Calculated properties

We ran DFT-r2SCAN on TiCr2Mn [#216] (remark: metallic, and in good metals electrons carry most of the heat) and found that its Pugh's ductility index (B/G) is 1.44, its longitudinal wave speed c_L is 5.37 km s⁻¹, its v_t is 3.22 km s⁻¹, its average sound velocity is 3.57 km s⁻¹, its T_D is 448 K and its minimum phonon thermal conductivity is 1.2 W/m·K.

We ran DFT-r2SCAN on ThPt2Ge2 [#129] and found that its spectral reflectance R(λ) at 450 nm is 48 %, its spectral reflectance R(λ) at 550 nm is 45 %, its spectral reflectance R(λ) at 633 nm is 49 % and its spectral reflectance R(λ) at 650 nm is 50 %.

We ran r2SCAN+rVV10 on Ba8PdAu3 [R-3m] and found that its (ρλ)_max (worst transport axis) is 33.3 ×10⁻¹⁶ Ω m² and its transport spin polarization is -14 %.

We ran DFT-r2SCAN on MnSc3S6 [#146] and found that its atomic volume is 20 Å³ per atom.

We ran DFT-r2SCAN on Mg3Rh2Sn2 [#166] and found that its calculated band gap in the presence of spin-orbit coupling is 0.00 eV.

We ran DFT-r2SCAN on Zr2Pd2P3 [#12] and found that its bulk modulus is 146 GPa.

When PdInBi [#216] is calculated with DFT-r2SCAN, the 4d-projected electron count per Pd site in the occupied bands is 9.3, the E_F-referenced center of mass of the occupied Pd 4d partial DOS is -3.40 eV, the 5s-projected electron count per In site in the occupied bands is 1.3, the E_F-referenced center of mass of the occupied In 5s partial DOS is -5.53 eV, the 5p-projected electron count per In site in the occupied bands is 1.8 and the 6s-projected electron count per Bi site in the occupied bands is 1.7.

We ran r2SCAN+rVV10 on Sr2CaZn2Ge2 [#166] and found that its formation energy from the elements is -0.5 eV/atom.

When K3Cd2OsO6 [#12] is calculated with DFT-r2SCAN, the nearest-neighbour Os–O distance is 1.99 Å, the nearest-neighbour Cd–O distance is 2.35 Å and the nearest-neighbour K–O distance is 2.62 Å.

When Hf6FeAs2 [#189] is calculated with DFT-r2SCAN, the ρ_calc is 12.6 g/cm3.

When Tl2Cu3FeTe4 [#21] is calculated with r2SCAN+rVV10, the nearest-neighbour Fe–Te distance is 2.61 Å, the nearest-neighbour Cu–Te distance is 2.62 Å and the nearest-neighbour Tl–Te distance is 3.55 Å.

When CePaSi2O8 [#119] is calculated with DFT-r2SCAN, the formation energy from the elements is -3.5 eV/atom.

We ran r2SCAN+rVV10 on C7H7N2O8Pr [#2] and found that its Bader volume averaged over Pr sites is 16.3 Å³, its Bader volume averaged over C sites is 7.5 Å³, its Bader volume averaged over O sites is 15.9 Å³, its Bader volume averaged over N sites is 14.0 Å³ and its Bader volume averaged over H sites is 3.6 Å³.

When Rb4CePa3S12 [#229] is calculated with r2SCAN+rVV10, the density of electronic states at ε_F is 0.34 per eV per atom.

We ran DFT-r2SCAN on Zr2Cu2Si2AsP [#99] and found that its L* is 75, its CIELAB red-green coordinate a* is -2, its CIE 1976 b* coordinate is 3 and its C* (CIELAB color) is 4.

We ran DFT-r2SCAN on Na2MnSe2S [#12] and found that its formation energy from the elements is -1.0 eV/atom.

When CaNb2Ru3 [#123] is calculated with DFT-r2SCAN, the plasma energy ħω_p is 2.34 eV, the root-mean-square Fermi velocity is 3.34 ×10⁵ m/s, the λ × ρ_0 is 34.3 ×10⁻¹⁶ Ω m², the minimum plasma energy ħω_p is 2.29 eV, the plasma frequency along the direction where it is highest is 2.43 eV and the product of resistivity and electron mean free path along the most favourable axis is 34.1 ×10⁻¹⁶ Ω m².

We ran DFT-r2SCAN on Mn2AuGe2 [Pmma] and found that its (ρλ)_max (worst transport axis) is 30.3 ×10⁻¹⁶ Ω m² and its transport spin polarization is 33 %.

When C [Immm] is calculated with r2SCAN+rVV10, the average Bader charge of C is 0.00 e.

We ran DFT-r2SCAN on CaLa2Pd9 [#166] and found that its principal component of the electric field gradient at the calcium site is 3.61 ×10²¹ V/m², its Ca-site field-gradient asymmetry parameter is 0.00, its magnitude of e²qQ/h at the Ca site is 3.57 MHz, its frequency of the uppermost Ca NQR line is 0.764 MHz, its principal component of the electric field gradient at the lanthanum site is 2.28 ×10²¹ V/m² and its La-site field-gradient asymmetry parameter is 0.00.

When RbAgCrBr6 [#149] is calculated with r2SCAN+U+rVV10, the formation energy from the elements is -0.9 eV/atom.

We ran r2SCAN+U on Ca2NiTa2O8 [#15] and found that its hull distance is 123 meV atom⁻¹, its ρ_calc is 6.66 g/cm3 and its formation energy with SOC is -2.959 eV/atom.

When La2PoO2 [#139] is calculated with DFT-r2SCAN, the 5d-projected electron count per La site in the occupied bands is 1.3, the mean energy of the filled lanthanum 5d states measured from the valence band edge is -3.55 eV, the 4f-projected electron count per La site in the occupied bands is 0.2, the mean energy of the filled lanthanum 4f states measured from the valence band edge is -2.87 eV, the 6p-projected electron count per Po site in the occupied bands is 4.6 and the mean energy of the filled polonium 6p states measured from the valence band edge is -1.58 eV.

When Sc4Np4O11 [#6] is calculated with r2SCAN+U, the formation energy from the elements is -3.6 eV/atom.

We ran DFT-r2SCAN on SrMgAu2Al [#119] and found that its σ_abs/V for a small spherical nanoparticle in water at λ = 400–700 nm is 26 μm²/μm³ and its σ_abs/V for a small spherical nanoparticle in water at λ = 700–1350 nm is 4.0 μm²/μm³.

We ran r2SCAN shifted to the HSE06 gap on Cs2B6H6 [Fm-3m] and found that its absorption threshold for vertical transitions at α = 10 μm⁻¹ is 5.49 eV, its optical absorption coefficient for vertical transitions at a wavelength of 589 nm is 0.00 per μm and its η_max of an ideal 0.5 μm thick solar cell (direct transitions only) is 0.0 %.

When Ba2IrPtAl4 [#38] is calculated with DFT-r2SCAN, the imaginary part of the interband dielectric function at 3 eV is 7.7 and the imaginary part of the interband dielectric function at 5 eV is 5.6.

When ZnTa4S8 [#216] is calculated with DFT-r2SCAN, the Bader volume averaged over Zn sites is 13.2 Å³, the Bader volume averaged over Ta sites is 12.8 Å³ and the Bader volume averaged over S sites is 23.1 Å³.

When CsAgBr2 [P4/nmm] is calculated with r2SCAN+rVV10 shifted to the HSE06 gap, the long-wavelength refractive index is 1.84, the high-frequency dielectric constant ε_∞ is 3.40, the RI at 589 nm is 1.89, the static electronic birefringence is 0.004, the optical birefringence at 589 nm is 0.008 and the ν_d is 25.

When Sr3Mn2O6 [#139] is calculated with r2SCAN+U, the Bader volume averaged over Sr sites is 16.0 Å³, the Bader volume averaged over Mn sites is 9.2 Å³ and the Bader volume averaged over O sites is 13.6 Å³.

When Hf6P2N [#12] is calculated with DFT-r2SCAN, the principal component of the electric field gradient at the phosphorus site is -2.69 ×10²¹ V/m², the P-site field-gradient asymmetry parameter is 0.60, the principal component of the electric field gradient at the nitrogen site is 1.39 ×10²¹ V/m², the N-site field-gradient asymmetry parameter is 0.83, the magnitude of e²qQ/h at the N site is 0.687 MHz and the frequency of the uppermost N NQR line is 0.658 MHz.

When CdInBr2F [#11] is calculated with r2SCAN+rVV10 shifted to the HSE06 gap, the long-wavelength refractive index is 2.03, the high-frequency dielectric constant ε_∞ is 4.12, the RI at 589 nm is 2.12, the static electronic birefringence is 0.104, the optical birefringence at 589 nm is 0.141 and the ν_d is 15.